DFT results

1. cyclo[C(C(C)(CH3))CCHC(CH3)(O)CHCH]* + O* → cyclo[C(C(C)(CH2))CCHC(CH3)(O)CHCH]* + OH* on Ru(10-11): harmonic transition-state theory on rev-vdW-DF2 (remark: this method missed its lab check on barriers) log10(k_f/s⁻¹) at 200 °C, per site at unit coverages -1.4, log10(k_f/s⁻¹) at 300 °C, per site at unit coverages 1.1, log10(k_f/s⁻¹) at 400 °C, per site at unit coverages 2.8, log10(k_rev/s⁻¹) at 300 °C, per site at unit coverages 3.8
2. SiCl2(ads) → SiCl(ads) + Cl(ads) on Ti5Si3(0001) with mixed Si/Ti termination: optB88-vdW//rev-vdW-DF2 (remark: the same calculation in rev-vdW-DF2 missed its lab check; the program warned about an electronic state; the barrier may be too low, as DFT didn't follow the whole path; the saddle is mainly another motion than the bond's breaking) energy barrier for the surface reaction from the adsorbed initial state 0.59 eV, E_TS relative to the gas-phase reactant -2.94 eV